Simulation summary

formula  symmetry  theory  result
lanthanum gold telluride (LaAuTe)  P4/nmm  r²SCAN+rVV10  band centre from the Fermi level (filled shells, Te 5s) -10.82 eV; electrons per atom (filled shells, Te 5p) 4.5; band centre from the Fermi level (filled shells, Te 5p) -2.37 eV
Bi3AsS6  Cmc21  r²SCAN+rVV10  mean Bader basin volume (Bi) 22.6 Å³; mean Bader basin volume (As) 19.6 Å³; mean Bader basin volume (S) 28.0 Å³
barium iron scandium oxide (Ba2FeScO5)  Cmc21  r²SCAN+U  electron density of states mass 10 m_e; effective density of conduction states at 300 K 8.1e+20 per cm³; distance to the next conduction band of its spin 0.00 eV; hole mass 19 m_e; hole density of states mass 18 m_e; effective density of valence states at 300 K 1.9e+21 per cm³
La-Fe-Al compound LaFe2Al3  P6/mmm  r²SCAN  states at the Fermi level 0.59 per eV per atom
La2Ir2Si2C  C2/m  r²SCAN  reflectance (450 nm) 45 %; reflectance (550 nm) 46 %; reflectance (633 nm) 47 %; reflectance (650 nm) 47 %
BaSrCa14  Amm2  r²SCAN  nearest neighbours (Ca–Ca) 3.91 Å; nearest neighbours (Sr–Ca) 3.99 Å; nearest neighbours (Ba–Ca) 4.00 Å
Fr(O2)4  Immm  r²SCAN  energy above hull 0.0 meV/atom; density 3.87 g/cm³; formation energy with spin-orbit coupling -0.337 eV/atom
CsRbNaBP2  C2/m  r²SCAN+rVV10  mean electron mass 0.65 electron masses